Calculated properties

Compound, Space group, Case, Functional, Result
Cu₇S₅SeTe, R3m, at 6 GPa, WC, DOS near EF (about ±0.4 eV) 0.684 states/eV per atom
Nb₂Sn₃S₃Se₇, P3m1, -, rev-vdW-DF2, DOS near EF (about ±0.4 eV) 0.351 states/eV per atom
FePdPt2Ni4, P-4m2, -, N12, DOS near EF (about ±0.4 eV) 1.250 states/eV per atom; spin polarization P close to the Fermi level -43.27 %; maximum spin magnetic moment on a single atom 2.822 Bohr magnetons
La2IrO5, I4/m, -1.6% biaxial strain in the (100) plane, DFT (r2SCAN), "DOS near EF (about ±0.4 eV) 0.579 states/eV per atom; E_strain 5.939 meV per atom; average in-plane normal stress (+ tensile, − compressive) -4.036 GPa"
LaAu₃O₄, Pm3̄n, -, DFT (PBEsol), DOS near EF (about ±0.4 eV) 0.308 states/eV per atom
Cu₃AgPb₂S₄Se₂, P1, -, DFT (LDA), DOS near EF (about ±0.4 eV) 0.616 states/eV per atom
WCoGe, Pnma, -, AM05, DOS near EF (about ±0.4 eV) 0.696 states/eV per atom
Ni4CuAgIn6, P2/m, +2.4% uniaxial strain along [100], vdW-DF2, DOS near EF (about ±0.4 eV) 0.459 states/eV per atom